With r²SCAN+rVV10, we obtain for CsMgScS3 (space group Cmcm) a mean Bader charge (Cs) of 0.82 e, a mean Bader charge (Mg) of 1.66 e, a mean Bader charge (Sc) of 1.89 e and a mean Bader charge (S) of -1.46 e. With r²SCAN+rVV10, we obtain for hafnium(IV) selenite (Hf(SeO3)2) (space group R3) a mean Bader charge (Hf) of 2.80 e, a mean Bader charge (Se) of 2.14 e and a mean Bader charge (O) of -1.18 e. With DFT-r2SCAN, we obtain for Sr2Pd2Ag (space group Immm) a mean Bader charge (Sr) of 1.32 e, a mean Bader charge (Pd) of -1.03 e and a mean Bader charge (Ag) of -0.59 e. With r²SCAN+rVV10, we obtain for C2H9ClFeN3O3S (space group P-1) a mean Bader charge (Cl) of -0.75 e. Calculations on C16H14CuN8 (space group P21/c) with r²SCAN+rVV10 yield a mean Bader charge (Cu) of 1.11 e, a mean Bader charge (C) of 0.38 e, a mean Bader charge (N) of -1.04 e and a mean Bader charge (H) of 0.08 e. Calculations on Ni3Zn (space group Pmmn) with DFT-r2SCAN yield a mean Bader charge (Ni) of -0.09 e and a mean Bader charge (Zn) of 0.28 e. With DFT-r2SCAN, we obtain for Rb3LuSb2O6 (space group P-3m1) a mean Bader charge (Rb) of 0.83 e, a mean Bader charge (Lu) of 2.26 e, a mean Bader charge (Sb) of 1.72 e and a mean Bader charge (O) of -1.36 e. With r²SCAN+rVV10, we obtain for TlGeCl2F (space group P21/m) a mean Bader charge (Tl) of 0.79 e, a mean Bader charge (Ge) of 1.26 e, a mean Bader charge (Cl) of -0.64 e and a mean Bader charge (F) of -0.76 e. Calculations on Co2Ni4Pt3 (space group C2/m) with DFT-r2SCAN yield a mean Bader charge (Co) of 0.46 e, a mean Bader charge (Ni) of 0.23 e and a mean Bader charge (Pt) of -0.61 e. With DFT-r2SCAN, we obtain for Cs2LiCuH4 (space group Fddd) a mean Bader charge (Cs) of 0.76 e, a mean Bader charge (Li) of 0.86 e, a mean Bader charge (Cu) of 0.09 e and a mean Bader charge (H) of -0.62 e. Calculations on La2Y3Pd2 (space group C2/m) with DFT-r2SCAN yield a mean Bader charge (La) of 0.58 e, a mean Bader charge (Y) of 1.08 e and a mean Bader charge (Pd) of -2.19 e. Calculations on Ni8Bi8SI (space group P4) with DFT-r2SCAN yield a mean Bader charge (Ni) of -0.09 e, a mean Bader charge (Bi) of 0.26 e, a mean Bader charge (S) of -0.73 e and a mean Bader charge (I) of -0.63 e. With DFT-r2SCAN, we obtain for Zr4Ni3Rh (space group Pmm2) a mean Bader charge (Zr) of 1.49 e, a mean Bader charge (Ni) of -1.40 e and a mean Bader charge (Rh) of -1.74 e. Calculations on RaSi6ON8 (space group Imm2) with DFT-r2SCAN yield a mean Bader charge (Ra) of 1.62 e, a mean Bader charge (Si) of 3.21 e, a mean Bader charge (O) of -1.71 e and a mean Bader charge (N) of -2.39 e. Calculations on Li3Zr4F19 (space group P-1) with DFT-r2SCAN yield a mean Bader charge (Li) of 0.93 e, a mean Bader charge (Zr) of 2.90 e and a mean Bader charge (F) of -0.76 e. Calculations on Ba2YMoO6 (space group C2/m) with r²SCAN+U yield a mean Bader charge (Ba) of 1.58 e, a mean Bader charge (Y) of 2.20 e, a mean Bader charge (Mo) of 2.67 e and a mean Bader charge (O) of -1.34 e. With DFT-r2SCAN, we obtain for TiIrPtAl (space group I-4m2) a mean Bader charge (Ti) of 1.57 e, a mean Bader charge (Ir) of -1.86 e, a mean Bader charge (Pt) of -1.68 e and a mean Bader charge (Al) of 1.98 e. Calculations on Ti3Nb2Co2 (space group C2/m) with DFT-r2SCAN yield a mean Bader charge (Ti) of 1.04 e, a mean Bader charge (Nb) of 0.10 e and a mean Bader charge (Co) of -1.66 e. Calculations on Sr2Pd4Sn3As (space group P-4m2) with DFT-r2SCAN yield a mean Bader charge (Sr) of 1.44 e, a mean Bader charge (Pd) of -0.76 e, a mean Bader charge (Sn) of 0.21 e and a mean Bader charge (As) of -0.46 e. With DFT-r2SCAN, we obtain for Ta4MnGe (space group P4/mcc) a mean Bader charge (Ta) of 0.59 e, a mean Bader charge (Mn) of -1.08 e and a mean Bader charge (Ge) of -1.29 e. With r²SCAN+rVV10, we obtain for AgSbP2S6 (space group P-1) a mean Bader charge (Ag) of 0.46 e, a mean Bader charge (Sb) of 1.32 e, a mean Bader charge (P) of 1.32 e and a mean Bader charge (S) of -0.74 e. With DFT-r2SCAN, we obtain for PdCuSn4 (space group I4/mcm) a mean Bader charge (Pd) of -0.70 e, a mean Bader charge (Cu) of -0.06 e and a mean Bader charge (Sn) of 0.19 e. With r²SCAN+U, we obtain for Cd2Ga3CrO8 (space group R-3m) a mean Bader charge (Cd) of 1.27 e, a mean Bader charge (Ga) of 1.98 e, a mean Bader charge (Cr) of 1.86 e and a mean Bader charge (O) of -1.29 e. With r²SCAN+rVV10, we obtain for C14H10MnN6Ni (space group C2/m) a mean Bader charge (Mn) of 1.59 e, a mean Bader charge (Ni) of 0.76 e, a mean Bader charge (C) of 0.39 e, a mean Bader charge (N) of -1.43 e and a mean Bader charge (H) of 0.08 e.